{"compound": "trigonal Sn₃N₄", "space_group": "P31c", "system": "neutral V_Sn (site 2 of 2), N-rich environment, 28 atoms per supercell", "method": "PET-OMat-S (machine-learned potential)", "E_f [eV]": 8.6}
{"compound": "ZrSiN2O", "space_group": "Cc", "method": "r²SCAN", "computed Eg (direct) [eV]": 3.755}
{"compound": "zinc blende MgSe", "system": "(110) surface, slab thickness = 8.4 Å", "method": "PBE+D3(BJ)", "E_vac − E_CBM [eV]": 3.5}
{"compound": "trigonal Te", "space_group": "P3121", "system": "As substituting for Te, 1 in 27", "method": "r²SCAN", "remark": "doubtful: it includes the strain energy of another functional's geometry", "substitution energy [eV]": 0.4}
{"compound": "Li2CrO3", "space_group": "Cc", "system": "(010) surface, 4.2 Å film", "method": "LDA", "E_vac − E_CBM [eV]": 3.3}
{"compound": "tetragonal ScAl₃", "space_group": "P4/mmm", "system": "Ge_Al (site 1 of 2), biaxial ε∥ = -1.5% on (001), 16.7% Ge", "method": "GGA-PBEsol", "electronic density of states near the Fermi level (within about 0.4 eV) [states/eV per atom]": 0.422}
{"compound": "ordered Hf₀.₅Zr₀.₅Si", "system": "(001)-oriented film, around 12 Å in thickness, indices relative to the ordered structure's axes, outermost Zr exchanged for Nb", "method": "GGA-PBE", "vacuum work function [eV]": 3.5}
{"compound": "cubic BaSrPbHfO₆", "space_group": "F-43m", "method": "GGA-PBEsol", "Γ-point frequency of the computational cell's topmost phonon branch [cm^-1]": 785.5}
{"compound": "monoclinic Bi₃V₃N₈", "space_group": "Pm", "system": "Ge_Bi (site 1 of 3), site fraction 1/6", "method": "LDA", "a-axis length [Å]": 7.038, "b lattice parameter [Å]": 3.328, "lattice parameter c [Å]": 8.269, "avg. dopant–NN distance (3 neighbors) [Å]": 1.867, "change in average atomic volume [%]": -5.573}
{"compound": "orthorhombic SnPbGe₂", "space_group": "Pmn2₁", "system": "(100) surface, slab thickness = 4.4 Å", "method": "rev-vdW-DF2", "VBM depth below vacuum [eV]": 4.5}
{"compound": "tetragonal Bi₂O₂Se", "space_group": "I4/mmm", "system": "(101) surface, slab thickness = 11.1 Å", "method": "GGA-PBEsol", "VBM depth below vacuum [eV]": 4.6, "observed": "Bi2O2Se (I4/mmm): ionisation energy = 5.1 eV (n-type, valence band level)"}
{"compound": "KGaF4", "space_group": "I-4m2", "system": "(100) surface, 7.4 Å film", "method": "LAK", "remark": "doubtful: the result may owe much to the strain of another method's geometry", "computed Eg (direct) [eV]": 5.852}
{"compound": "Ta2AsP", "space_group": "P-6m2", "system": "(11-20) surface, 10.0 Å film", "method": "r²SCAN", "vacuum work function [eV]": 4.3}
{"compound": "tetragonal NaLiLa₂Ti₄O₁₂", "space_group": "I4/mmm", "method": "vdW-DF2", "remark": "doubtful", "hole effective mass (harmonic mean over directions) [m_0]": 1.271}
{"compound": "tetragonal AlBP₂", "space_group": "P-4m2", "method": "PBE+D3(BJ)", "computed max. energy gap near EF [eV]": 0.724, "computed E_LUMO − E_HOMO [eV]": 0.724}
{"compound": "trigonal TiSn₂Se₆", "space_group": "P-3m1", "system": "neutral Liᵢ, 36-atom supercell, referenced to the pure elements", "method": "LDA", "remark": "doubtful: it includes the strain energy of another functional's geometry", "E_f [eV]": -2.0}
{"compound": "beta-cristobalite SiO₂", "space_group": "I-42d", "system": "H_O, site fraction 1/16", "method": "PBEsol+D3(BJ)", "computed max. energy gap near EF [eV]": 3.480, "computed E_LUMO − E_HOMO [eV]": 0.899, "observed": "undoped SiO2 (amorphous, fused silica): band gap = 8.9 eV"}
{"compound": "trigonal GeSSe", "space_group": "P3m1", "system": "neutral V_Se (site 1 of 2), supercell of 24 atoms", "method": "PBE+D3(BJ)", "electronic density of states near the Fermi level (within about 0.4 eV) [states/eV per atom]": 0.240}
{"compound": "trigonal Ga₂AlBAs₄", "space_group": "P3m1", "method": "PET-MAD-S 1.6 (machine-learned potential)", "ΔEf [eV per atom]": -0.2}
{"compound": "wurtzite ZnTe", "system": "(10-10) surface, slab thickness = 11.1 Å", "method": "PBE+D4", "VBM depth below vacuum [eV]": 5.1, "observed": "ZnTe (cubic): ionisation energy = 5.76 eV (298 K, photoelectric threshold)"}
{"compound": "cubic CsKSiF₆", "space_group": "F-43m", "system": "(110) surface, slab thickness = 12.1 Å", "method": "GGA-PBEsol", "E_vac − E_CBM [eV]": 1.2}
{"compound": "CoAu3", "space_group": "Pm-3m", "method": "EAM (force field)", "remark": "not the ground state", "Debye temperature ΘD from the average sound velocity [K]": 210.8}
{"compound": "monoclinic VNbO₄", "space_group": "P2₁/c", "system": "(010) surface, slab thickness = 7.1 Å", "method": "GGA-PBEsol", "γ_surf [J/m²]": 1.1}
{"compound": "tetragonal LaAgAl₃", "space_group": "I4mm", "method": "r²SCAN+SOC", "remark": "doubtful: it includes the strain energy of another functional's geometry", "ΔEf [eV per atom]": -0.5}
{"compound": "rhombohedral RbKSn₂O₃", "space_group": "R-3m", "method": "SevenNet-0 (machine-learned potential)", "elastic tensor component C44 [GPa]": 5.35, "Γ-point frequency of the computational cell's topmost phonon branch [cm^-1]": 603.7, "ν (Hill average)": 0.217, "longitudinal wave velocity of the polycrystalline aggregate [km s⁻¹]": 2.930, "S-wave velocity of the polycrystalline material [km s⁻¹]": 1.760, "Debye temperature ΘD from the average sound velocity [K]": 202.7}
{"compound": "PdCo2Si6", "space_group": "P-3m1", "system": "(10-11) surface, 12.4 Å film", "method": "GGA-PBE", "remark": "doubtful: it includes the strain energy of another functional's geometry", "γ_surf [J/m²]": 1.1}
{"compound": "orthorhombic MgHfTiO₅", "space_group": "Amm2", "method": "GGA-PBEsol", "atomic volume [Å3/atom]": 12}
{"compound": "rhombohedral ordered AlP₀.₆As₀.₄", "space_group": "R3m", "system": "(11-20) surface, slab thickness = 7.9 Å", "method": "LDA", "E_vac − E_CBM [eV]": 4.4}
{"compound": "monoclinic ordered Sn₀.₅Si₂.₅N₄", "space_group": "Pm", "system": "neutral V_Si (site 4 of 5), supercell of 28 atoms", "method": "r²SCAN", "remark": "doubtful: the cell, or its vacuum, may be too small for this result", "computed max. energy gap near EF [eV]": 2.137, "computed E_LUMO − E_HOMO [eV]": 0.486}
{"compound": "monoclinic Fe₂CoPt₂MnNi₂", "space_group": "C2/m", "method": "RPBE", "remark": "doubtful: it includes the strain energy of another functional's geometry", "ΔEf [eV per atom]": -0.1}
{"compound": "monoclinic BiSb₅Se₃Te₆", "space_group": "Cm", "system": "nanosheet, 1L", "method": "rVV10", "E_vac − E_CBM [eV]": 4.6}
{"compound": "trigonal Ge₂SiC", "space_group": "P3m1", "system": "(11-20) surface, slab thickness = 3.6 Å", "method": "PBE+D3(BJ)", "remark": "doubtful: it includes the strain energy of another functional's geometry", "γ_surf [J/m²]": 0.7}